Computed values

[r²SCAN] BaLaRu₂SeSnZr₃ (P4/nmm, tetragonal): magnetic moment per atom = 0.00 μB/atom
[r²SCAN+rVV10] tantalum telluride Ta₃Te₂ (I4/mmm, tetragonal): magnetic moment per atom = 0.00 μB/atom
[r²SCAN+rVV10] thallium dysprosium indium selenide TlDy₄In₃Se₈ (R3̄m, rhombohedral) (remark: 4f moments left out): magnetic moment per atom = 0.00 μB/atom
[r²SCAN] CaB5O7F3 (Cmc21): magnetic moment per atom = 0.00 μB/atom
[r²SCAN] Co₄HSb₃SnTi₄ (Cm, monoclinic): magnetic moment per atom = 0.00 μB/atom
[r²SCAN+rVV10] CdF₆O₆Rb₄W₂ (R3̄m, rhombohedral): magnetic moment per atom = 0.00 μB/atom
[HSE06] thallium dysprosium sulfide TlDyS₂ (R3̄m, rhombohedral) (remark: 4f moments left out): magnetic moment per atom = 0.00 μB/atom
[r²SCAN] calcium hafnium zirconium nitride CaHf₂ZrN₄ (R3̄m, rhombohedral): magnetic moment per atom = 0.00 μB/atom
[r²SCAN] titanium tantalum tungsten carbide Ti₃TaW₂C₆ (P6₃mc, hexagonal): magnetic moment per atom = 0.00 μB/atom
[r²SCAN] scandium cobalt arsenide ScCo₂As (Fm3̄m, cubic): magnetic moment per atom = 0.50 μB/atom
[r²SCAN] tantalum oxide Ta₁₃O₃₃ (P2/m, monoclinic): magnetic moment per atom = 0.00 μB/atom
[PBEsol] lutetium titanium nitride LuTi₂N₂ (Immm, orthorhombic): magnetic moment per atom = 0.00 μB/atom
[r²SCAN] delta′-O₃SiSr: magnetic moment per atom = 0.00 μB/atom
[r²SCAN] intermetallic Ba₂PdPt (P3̄m1, trigonal): magnetic moment per atom = 0.00 μB/atom
[r²SCANh] gallium bismuth arsenide Ga₁₆BiAs₁₅ (P3m1, trigonal): magnetic moment per atom = 0.00 μB/atom
[r²SCAN] Ge₂₄O₇₂PbSi₁₁ (P2, monoclinic): magnetic moment per atom = 0.00 μB/atom